Calculated properties

crystal	functional	remark	bond dissociation energy at 0 K [eV]
reaction RuOCl₂(g) → RuOCl(g) + Cl(g)	ωB97M-V//ωB97X-D3(BJ)	not checked against measurements; a ground state's spin is unsure	3.48
the gas-phase dissociation CH2Br2 → CH2Br + Br	B2GP-PLYP-D3(BJ)//ωB97X-D3(BJ)	not checked against measurements	2.68
reaction InF₂Cl(g) → InF₂(g) + Cl(g)	B2GP-PLYP-D3(BJ)//ωB97X-D3(BJ)	not checked against measurements	3.54
the gas-phase dissociation VCp → V + Cp	ωB97M-V//ωB97X-D3(BJ)	not checked against measurements; a ground state's spin is unsure	3.41